First-principles data

monoclinic AgPtF6 (C2/m) by r²SCAN → Pt–F nearest-neighbor distance 1.93 Å, Ag–F nearest-neighbor distance 2.15 Å
Zr4Co3Ru (Pmmm) by r²SCAN → Zr–Co nearest-neighbor distance 2.77 Å, Zr–Ru nearest-neighbor distance 2.79 Å
monoclinic C5H4Br2CuN (P21/c) by r2SCAN+rVV10 → H–C nearest-neighbor distance 1.08 Å, N–C nearest-neighbor distance 1.34 Å, NN C–C separation 1.38 Å, C–Br nearest-neighbor distance 1.90 Å, N–Cu nearest-neighbor distance 1.99 Å, Cu–Br nearest-neighbor distance 2.46 Å
rhombohedral TlRh(CO3)2 (R-3) by r²SCAN → C–O nearest-neighbor distance 1.29 Å, Rh–O nearest-neighbor distance 2.04 Å, Tl–O nearest-neighbor distance 2.82 Å
monoclinic La5Cu2Ga5 (C2/m) by r²SCAN → Cu–Ga nearest-neighbor distance 2.52 Å, NN Ga–Ga separation 2.61 Å, La–Cu nearest-neighbor distance 3.13 Å, La–Ga nearest-neighbor distance 3.15 Å
trigonal Ni4B2S6O25 (P-3) by r2SCAN+U → B–O nearest-neighbor distance 1.35 Å, S–O nearest-neighbor distance 1.45 Å, Ni–O nearest-neighbor distance 2.00 Å
hexagonal Y5Te3 (P63/mcm) by r2SCAN+rVV10 → Y–Te nearest-neighbor distance 3.05 Å, NN Y–Y separation 3.06 Å
La3IrBr3 (I4132) by r2SCAN+rVV10 → La–Ir nearest-neighbor distance 2.86 Å, La–Br nearest-neighbor distance 3.16 Å
monoclinic Ag3P11 (Cm) by r²SCAN → NN P–P separation 2.18 Å, Ag–P nearest-neighbor distance 2.48 Å
hexagonal FrUSe2 (P63/mmc) by r2SCAN+rVV10 → U–Se nearest-neighbor distance 2.97 Å, Fr–Se nearest-neighbor distance 3.65 Å
cubic TiCoNiGe (F-43m) by r²SCAN → Co–Ge nearest-neighbor distance 2.53 Å, Ti–Co nearest-neighbor distance 2.53 Å, Ti–Ni nearest-neighbor distance 2.53 Å
orthorhombic LaNb8O14 (Pbam) by r²SCAN → Nb–O nearest-neighbor distance 1.93 Å, La–O nearest-neighbor distance 2.58 Å
Ti2NbGe (P4/mmm) by r²SCAN → Ti–Ge nearest-neighbor distance 2.76 Å, Ti–Nb nearest-neighbor distance 2.81 Å
trigonal Sc2HfRu3 (P-3m1) by r²SCAN → Hf–Ru nearest-neighbor distance 2.73 Å, Sc–Ru nearest-neighbor distance 2.75 Å
triclinic C22H27CoO6Ti (P1) by r2SCAN+rVV10 → H–C nearest-neighbor distance 1.08 Å, C–O nearest-neighbor distance 1.16 Å, Co–C nearest-neighbor distance 1.74 Å, Ti–O nearest-neighbor distance 1.79 Å
tetragonal Ba2Pd4Ga3Si (P-4m2) by r²SCAN → Pd–Ga nearest-neighbor distance 2.54 Å, Pd–Si nearest-neighbor distance 2.54 Å, Ba–Ga nearest-neighbor distance 3.43 Å
orthorhombic Cs2P3 (Fddd) by r2SCAN+rVV10 → NN P–P separation 2.15 Å, Cs–P nearest-neighbor distance 3.55 Å
tetragonal Ca4Pd (I41/amd) by r²SCAN → Ca–Pd nearest-neighbor distance 2.85 Å
triclinic TlH2TeBr8 (P-1) by r2SCAN+rVV10 → H–Br nearest-neighbor distance 1.49 Å, Te–Br nearest-neighbor distance 2.71 Å, Tl–Br nearest-neighbor distance 2.94 Å
Cs5SbO4F2 (Amm2) by r2SCAN+rVV10 → Sb–O nearest-neighbor distance 1.89 Å, Cs–F nearest-neighbor distance 2.89 Å, Cs–O nearest-neighbor distance 2.89 Å
cubic HfOsBe4 (F-43m) by r²SCAN → NN Be–Be separation 2.23 Å, Hf–Be nearest-neighbor distance 2.65 Å, Os–Be nearest-neighbor distance 2.65 Å
monoclinic Na2CdPaSe4 (P2/m) by r2SCAN+rVV10 → Cd–Se nearest-neighbor distance 2.83 Å, Pa–Se nearest-neighbor distance 2.85 Å, Na–Se nearest-neighbor distance 2.93 Å
rhombohedral Ti2V3Ni (R-3m) by r²SCAN → NN V–V separation 2.43 Å, V–Ni nearest-neighbor distance 2.50 Å, Ti–Ni nearest-neighbor distance 2.85 Å
monoclinic Mo2N3 (Cm) by r²SCAN → Mo–N nearest-neighbor distance 1.97 Å
orthorhombic Cs2Li3GaSe4 (Ibam) by r2SCAN+rVV10 → Ga–Se nearest-neighbor distance 2.43 Å, Li–Se nearest-neighbor distance 2.57 Å, Cs–Se nearest-neighbor distance 3.70 Å
orthorhombic Ba11InSb9 (Iba2) by r2SCAN+rVV10 → NN Sb–Sb separation 2.85 Å, In–Sb nearest-neighbor distance 2.97 Å, Ba–Sb nearest-neighbor distance 3.32 Å
NdPm2SmN4 (P2/m) by r²SCAN → Pm–N nearest-neighbor distance 2.54 Å, Sm–N nearest-neighbor distance 2.54 Å, Nd–N nearest-neighbor distance 2.56 Å
trigonal Mg3Pd4Sn2 (P-3m1) by r²SCAN → Mg–Pd nearest-neighbor distance 2.73 Å, Pd–Sn nearest-neighbor distance 2.78 Å
orthorhombic Y3RhPt2 (Cmmm) by r²SCAN → Y–Rh nearest-neighbor distance 2.95 Å, Y–Pt nearest-neighbor distance 2.99 Å
monoclinic Sc2Zr2Co2In5 (P2/m) by r²SCAN → NN Co–Co separation 2.59 Å, Sc–Co nearest-neighbor distance 2.62 Å, Zr–Co nearest-neighbor distance 2.66 Å, Co–In nearest-neighbor distance 2.79 Å, NN In–In separation 2.97 Å
tetragonal LaNiRhSn2 (P4/nmm) by r²SCAN → Ni–Sn nearest-neighbor distance 2.53 Å, Rh–Sn nearest-neighbor distance 2.64 Å, La–Sn nearest-neighbor distance 3.37 Å
LiPt7 (Fm-3m) by r²SCAN → Li–Pt nearest-neighbor distance 2.76 Å, NN Pt–Pt separation 2.76 Å